ScZnVO4 (Imma), neutral Vac_{V}, relative to the pure elements, supercell of 28 atoms | DFT-PBEsol | formation energy: 2.95 eV
Pt3S2Se2Te2 (Cm), neutral V_{Te} (site 2 of 2), relative to the pure elements, supercell of 36 atoms | rVV10 (remark: doubtful: it relaxed to a cell whose proportions differ from the given one's by over 8%) | formation energy: 1.73 eV